{"formula": "diffusion of the Si vacancy in bulk NiSi2", "xc": "RPBE", "remark": "the same calculation in r2SCAN missed its lab check", "migration energy [eV]": 1.20}
{"formula": "diffusion of the Si vacancy along the coincidence interface of Si-terminated CoSi2(111) with Si-terminated 3C-SiC(111)", "case": "periodic interface cell with 9:13 surface cells, 13.9° between the lattices, SiC strain 1.5% × 1.5%", "xc": "r²SCAN", "remark": "this method missed its lab check; an idealized interface", "activation energy for migration along [1̄01] [eV]": 1.55, "activation energy for migration along [12̄1] [eV]": 1.55, "minimum migration barrier over directions, relative to the bulk value [eV]": -0.36, "migration barrier in the easiest direction minus the bulk's, plus the segregation energy [eV]": -1.18}